tetragonal GaO4SrY [I4mm, tetragonal], at 8 GPa by DFT (PBE) -> directionally averaged hole effective mass (harmonic mean) 1.892 m0
SrHfO3 [R3m] by DFT-LDA (remark: doubtful) -> directionally averaged hole effective mass (harmonic mean) 1.232 m0